hexagonal Ca₃PdGa₃Ge₂ (P6̄2m) (+3% biaxial strain in the (0001) plane) was studied in DFT-LDA, where its electronic DOS in a window of about ±0.2 eV centered on the Fermi energy equals 0.321 states/eV per atom.

Within r²SCAN, tetragonal Ni₂AuCuIn₈ (P422) is found to have a calculated bandgap of 0.00 eV.

Within GW (G0W0 from HSE06), monoclinic AuAlSnSe₄ (C2) (I-4 order) is found to have a calculated bandgap of 1.52 eV.

Within GGA-PBEsol, tetragonal K₃CrO₄ (I4̄2m) is found to have a formation energy per atom of -1.86 eV/atom.

tetragonal V₅W₃Pd₄ (I4mm) (I4mm order with 50% unlike pairs) was studied in r²SCAN+SOC, where its electronic DOS in a window of about ±0.4 eV centered on the Fermi energy equals 0.761 states/eV per atom.

tetragonal Rb₂TlAlCl₆ (P4/mmm) was studied in PET-OMat-S (machine-learned potential), where its frequency of the lowest Γ-point optical mode (negative values denote imaginary frequencies) equals -283.5 cm^-1.

cubic Au₁₂Zn₃Cu (Im3̄m) was studied in DFT-LDA, where its calculated bandgap equals 0.00 eV.

Within HSE, Pb3P2Se6 (P-3) (-2% uniaxial strain along [1-100]) is found to have a calculated lowest direct band-gap energy E_dir of 1.894 eV, an E_strain of 0.974 meV atom⁻¹ and a uniaxial stress (tension positive) of -0.509 GPa.

Ti4AlC2N3 (R3m) was studied in PBEsol+DMFT, where its highest long-lived on-site d-electron moment in the paramagnetic (PM) phase equals 0.153 μ_B, its largest unscreened (instantaneous) d-shell local moment equals 1.485 μ_B and its quasiparticle mass renormalisation equals 1.167.

Within MS2, WMoSSe3 (P21/m) (at 1 GPa) is found to have a calculated lowest direct band-gap energy E_dir of 1.335 eV.

Within GGA-PBEsol, Sr2SiGeH12 (R-3m) is found to have a volume of 9.7 Å³ per atom.

trigonal FeCo₉Ni₂ (P3m1) was studied in HSE, where its electronic DOS in a window of about ±0.4 eV centered on the Fermi energy equals 0.331 states/eV per atom, its spin polarization around the Fermi energy equals -33.06 % and its maximum local spin moment equals 3.130 μ_B.

Mo3NbC2N2 (R-3m) was studied in PET-MAD-S 1.6 (machine-learned potential), where its Hill-averaged shear modulus G_H equals 47.40 GPa, its E_Hill equals 134.0 GPa, its c11 equals 349.7 GPa, its c12 equals 183.6 GPa, its c13 equals 222.7 GPa and its c33 equals 377.9 GPa.

cubic TiCrIrZn (F4̄3m) (-2% uniaxial strain along [001]) was studied in WC, where its electronic DOS in a window of about ±0.2 eV centered on the Fermi energy equals 0.269 states/eV per atom, its ⟨v_F⟩ equals 2.188 10⁵ m/s, its spin polarization around the Fermi energy equals -68.05 %, its maximum local spin moment equals 2.617 μ_B, its spin-orbit-induced magnetic anisotropy energy (positive for an easy axis) equals -0.076 meV atom⁻¹ and its magnetocrystalline anisotropy constant K (K > 0 for an easy axis) equals -0.884 MJ/m³.

tetragonal La₃AuN₃ (P4/mmm) (+1.5% uniaxial strain along [100]) was studied in r²SCAN, where its c lattice constant equals 9.084 angstrom, its mass density equals 8.364 g/cm3, its avg. NN distance r_NN equals 2.336 angstrom, its distance from nitrogen to the closest atom in its first coordination shell equals 2.090 angstrom, its longest N–X distance (X = first-shell neighbor) equals 2.677 angstrom and its mean transverse strain ε_trans equals -0.387 %.

Within HSE, tetragonal Zn₂ScPd₃ (P4/mmm) is found to have a calculated bandgap of 0.00 eV.

rhombohedral V₃Cr₄ (R3̄) was studied in r²SCAN, where its electronic DOS in a window of about ±0.4 eV centered on the Fermi energy equals 0.872 states/eV per atom.

Within GGA-PBEsol, rhombohedral PtAgF₆ (R3̄) (at 4 GPa) (remark: doubtful: a missing or small moment may come from starting with too little spin, or none) is found to have an electronic DOS in a window of about ±0.2 eV centered on the Fermi energy of 0.922 states/eV per atom.

monoclinic Ag₂ZnSiSSe₃ (Cm) (Cm order with 67% unlike pairs) was studied in PET-OMAD-S (machine-learned potential), where its volume equals 22.6 Å³ per atom.

monoclinic Si₄AsN₃O₂ (Cc) (P1 order with 31% unlike pairs) was studied in GGA-PBEsol, where its m_e* equals 1.76 m0.

Cd3SbI3 (Pm-3m) was studied in PET-OMat-S (machine-learned potential), where its Hill-averaged shear modulus G_H equals 14.50 GPa, its E_Hill equals 37.64 GPa, its c11 equals 55.39 GPa, its c12 equals 18.85 GPa, its c44 equals 12.42 GPa and its Poisson's ratio from the Hill-averaged bulk and shear moduli equals 0.298.

Within B1WC, orthorhombic TlPbBr₃ (Pnma) is found to have a calculated lowest direct band-gap energy E_dir of 3.575 eV.

trigonal Sr₃Ta₂ZrO₉ (P3̄m1) was studied in GGA-PBEsol, where its formation energy per atom equals -3.08 eV/atom.

Within PET-OMAD-S+D3(BJ) (machine-learned potential), orthorhombic Li₂HgSnS₂Te₂ (Ama2) is found to have a formation energy per atom of -0.53 eV/atom.